Calculated properties

orthorhombic calcium titanium oxide
functional: an independent-particle absorption spectrum (r2SCAN, shifted to HSE06's gap)
theoretical absorption onset offset E_onset − Eg: 0.04 eV
Δn at 589 nm: 0.005
n at 589 nm: 2.31
measured: size of the birefringence = 0.002 (perovskite, orthorhombic, single crystal, at 589 nm), refractive index = 2.34 (perovskite, at 589 nm)

B-niobia, gap: own, wavelength: 589, thickness: 500
functional: r²SCAN
theoretical absorption onset offset E_onset − Eg: 0.23 eV
theoretical Kane parameter Ep for the transition across the lowest direct bandgap: 0.08 eV
n at 589 nm: 2.41
Δn at 589 nm: 0.219
measured: refractive index = 2.64 (B, at 632.8 nm)

chalcopyrite cadmium tin phosphide
functional: an independent-particle absorption spectrum (r2SCAN, shifted to HSE06's gap)
theoretical absorption onset offset E_onset − Eg: 0.13 eV
Δn at 589 nm: 0.038
n at 589 nm: 3.70
measured: refractive index = 3.1 (chalcopyrite, at 1600 nm)

Ca2HgCdS4 [#121]
functional: an independent-particle absorption spectrum (r2SCAN+rVV10, shifted to HSE06's gap)
theoretical absorption onset offset E_onset − Eg: 0.13 eV
Δn at 589 nm: 0.064
n at 589 nm: 2.33

Li3BN2 [P42/mnm], gap: HSE06, wavelength: 589, thickness: 500
functional: an independent-particle absorption spectrum (r2SCAN, shifted to HSE06's gap)
theoretical absorption onset offset E_onset − Eg: 0.57 eV
n at 589 nm: 1.96
Δn at 589 nm: 0.119

BaV3O8 [#11], gap: HSE06, wavelength: 365, thickness: 500
functional: an independent-particle absorption spectrum (r2SCAN+U, shifted to HSE06's gap)
theoretical absorption onset offset E_onset − Eg: 0.02 eV
n at 365 nm: 2.46
Δn at 365 nm: 0.063

Ni2V4O9 [Cc], gap: HSE06, wavelength: 589, thickness: 50
functional: an independent-particle absorption spectrum (r2SCAN+U, shifted to HSE06's gap)
theoretical absorption onset offset E_onset − Eg: 0.01 eV
n at 589 nm: 2.87
Δn at 589 nm: 0.322

monoclinic zinc tungstate, gap: HSE06, wavelength: 589, thickness: 500
functional: an independent-particle absorption spectrum (r2SCAN, shifted to HSE06's gap)
theoretical absorption onset offset E_onset − Eg: 0.14 eV
n at 589 nm: 2.27
Δn at 589 nm: 0.152
measured: refractive index = 2.19 (single crystal, at 633 nm)

Li2MgGeTe4 [I-42m]
functional: an independent-particle absorption spectrum (r2SCAN, shifted to HSE06's gap)
theoretical absorption onset offset E_onset − Eg: 0.30 eV
Δn at 589 nm: 0.128
n at 589 nm: 2.97

gahnite (zinc aluminate)
functional: an independent-particle absorption spectrum (r2SCAN, shifted to HSE06's gap)
theoretical absorption onset offset E_onset − Eg: 0.01 eV
Δn at 589 nm: 0.000
n at 589 nm: 1.75
measured: refractive index = 1.782 (spinel, at 589 nm)

Y2Te3 (yttrium sesquitelluride) [#70]
functional: an independent-particle absorption spectrum (r2SCAN+D4, shifted to HSE06's gap)
theoretical absorption onset offset E_onset − Eg: 0.88 eV
Δn at 589 nm: 0.061
n at 589 nm: 3.54

KAlTe2 [#140], gap: HSE06, wavelength: 589, thickness: 500
functional: an independent-particle absorption spectrum (r2SCAN, shifted to HSE06's gap)
theoretical absorption onset offset E_onset − Eg: 0.67 eV
n at 589 nm: 2.50
Δn at 589 nm: 0.236

Y2Hf2O5Se2 [#139]
functional: an independent-particle absorption spectrum (r2SCAN, shifted to HSE06's gap)
theoretical absorption onset offset E_onset − Eg: 0.03 eV
Δn at 589 nm: 0.015
n at 589 nm: 2.38

Y2FeCrO6 [#14], gap: own, wavelength: 589, thickness: 500
functional: r2SCAN+U
theoretical absorption onset offset E_onset − Eg: 0.19 eV
theoretical Kane parameter Ep for the transition across the lowest direct bandgap: 0.09 eV
n at 589 nm: 2.57
Δn at 589 nm: 0.153

Al2Si2O7 [C2/c], gap: G0W0, wavelength: 308, thickness: 500
functional: an independent-particle absorption spectrum (r2SCAN, shifted to G0W0's gap)
theoretical absorption onset offset E_onset − Eg: 0.41 eV
n at 308 nm: 1.59
Δn at 308 nm: 0.013
measured: Al2Si2O7 (high-pressure phase): refractive index = 1.757 (at 589 nm, mean index, synthesised above about 100 kbar, possible OH content)

Mg5Te4S [#119], gap: G0W0, wavelength: 589, thickness: 500
functional: an independent-particle absorption spectrum (r2SCAN, shifted to G0W0's gap)
theoretical absorption onset offset E_onset − Eg: 0.05 eV
n at 589 nm: 2.20
Δn at 589 nm: 0.024

Ag2HgSiO4 [#42]
functional: an independent-particle absorption spectrum (r2SCAN+rVV10, shifted to HSE06's gap)
theoretical absorption onset offset E_onset − Eg: 0.40 eV
Δn at 589 nm: 0.158
n at 589 nm: 2.18

ScGaO3 [C2/m], gap: HSE06, wavelength: 589, thickness: 500
functional: an independent-particle absorption spectrum (r2SCAN, shifted to HSE06's gap)
theoretical absorption onset offset E_onset − Eg: 0.07 eV
n at 589 nm: 1.92
Δn at 589 nm: 0.069

Na5AsS4Br2 [Amm2]
functional: an independent-particle absorption spectrum (r2SCAN, shifted to HSE06's gap)
theoretical absorption onset offset E_onset − Eg: 0.56 eV
Δn at 589 nm: 0.043
n at 589 nm: 1.92

Mg4Te3Se [#115]
functional: an independent-particle absorption spectrum (r2SCAN+rVV10, shifted to HSE06's gap)
theoretical absorption onset offset E_onset − Eg: 0.09 eV
Δn at 589 nm: 0.015
n at 589 nm: 2.36

BaZnOS (barium zinc oxysulfide) [#63], gap: HSE06, wavelength: 589, thickness: 500
functional: an independent-particle absorption spectrum (r2SCAN, shifted to HSE06's gap)
theoretical absorption onset offset E_onset − Eg: 0.63 eV
n at 589 nm: 2.21
Δn at 589 nm: 0.176

CaSn4Te5 [#139]
functional: an independent-particle absorption spectrum (r2SCAN+rVV10, shifted to HSE06's gap)
theoretical absorption onset offset E_onset − Eg: 0.09 eV
Δn at 589 nm: 2.070
n at 589 nm: 3.42

La2Fe2Se5 [Cmc21], gap: own, wavelength: 589, thickness: 500
functional: r²SCAN
theoretical absorption onset offset E_onset − Eg: 0.00 eV
n at 589 nm: 3.17
Δn at 589 nm: 0.439

Ba4Zr3TiO12 [#123]
functional: an independent-particle absorption spectrum (r2SCAN, shifted to HSE06's gap)
theoretical absorption onset offset E_onset − Eg: 0.19 eV
Δn at 589 nm: 0.005
n at 589 nm: 2.14